Calculations on orthorhombic Ga<sub>2</sub>BAs<sub>3</sub> [Imm2] with HSE06 hybrid DFT yield a heat of formation of -0.24 eV per atom. Calculations on rhombohedral Ba<sub>4</sub>TeSe<sub>3</sub> [R-3m] with optB88-vdW yield a heat of formation of -2.11 eV per atom. Calculations on tetragonal SrMg<sub>2</sub>As<sub>2</sub> [I4/mmm] with PET-MAD-S 1.6 (machine-learned potential) (remark: without LO-TO splitting) yield a highest optical phonon frequency at Γ of 325 cm^-1. With r2SCAN+SOC, we obtain for TaAuAl [P4/nmm] an atomic volume of 17.0 Å3/atom. With r2SCAN+D3(BJ), we obtain for monoclinic NbZnI<sub>4</sub> [C2/m] (lattice parameters set to NbCdI<sub>4</sub> values) an average nearest-neighbour interatomic distance of 2.848 angstrom and a mean Zn-site bond distance (CN = 6) of 2.958 angstrom. With LDA (VWN), we obtain for NaSrAlH6 [F-43m] a calculated energy gap of 2.19 eV. Calculations on monoclinic Li<sub>4</sub>AuI<sub>2</sub>Cl [P2/m] with WC (remark: doubtful: it includes the strain energy of another functional's geometry) yield a heat of formation of -1.13 eV per atom. With DFT-LDA, we obtain for cubic TiRuNiAl [F-43m] an atomic volume of 12.7 Å3/atom. With DFT-LDA, we obtain for monoclinic Pb<sub>3</sub>S<sub>2</sub>Se [C2/c] (biaxially strained by -1.6% in the (001) plane) a total energy per atom referenced to zero strain of 2.781 meV atom⁻¹ and an average in-plane stress (σ<sub>xx</sub> + σ<sub>yy</sub>)/2 (tensile > 0) of -1.138 GPa. With MS-PBEl, we obtain for hexagonal Ti<sub>2</sub>RhPtGa<sub>2</sub> [P-6m2] an atomic volume of 14.9 Å3/atom. Calculations on WRuIrCu [Pmmm] with HSE06 hybrid DFT yield a bulk modulus B of 304 GPa. Calculations on trigonal MgCd<sub>2</sub>Zn<sub>3</sub>O<sub>6</sub> [P3m1] with GGA-PBEsol yield an elastic constant C<sub>44</sub> of 17.78 GPa, a VRH Poisson's ratio of 0.395, an aggregate compressional wave velocity V<sub>P</sub> of 5.255 km s⁻¹, a speed of sound (shear waves, polycrystal) of 2.192 km s⁻¹ and a θ<sub>D</sub> from elastic constants of 313.1 K. Calculations on rhombohedral In<sub>2</sub>Al<sub>2</sub>P<sub>3</sub>As [R3m] ([0001] axis strained uniaxially by +1%) with GFN1-xTB (tight binding) yield an atomic volume of 23.8 Å3/atom. Calculations on orthorhombic Cd<sub>4</sub>MnSe<sub>2</sub>Te<sub>3</sub> [Imm2] with HSE06 hybrid DFT (remark: not the ground state) yield a total magnetic moment per atom of 0.50 Bohr magnetons per atom. Calculations on layered perovskite distrontium titanate (biaxially strained by +1% in the (110) plane) with PBEsol+U yield a calculated min. direct gap of 2.644 eV. Calculations on CaAgSCl [R-3m] (on the lattice of CaAgSeCl) with PET-OMat-S+D3(BJ) (machine-learned potential) yield a wavenumber of the lowest-lying optical phonon at the Brillouin zone centre (negative if imaginary) of 42.93 cm^-1.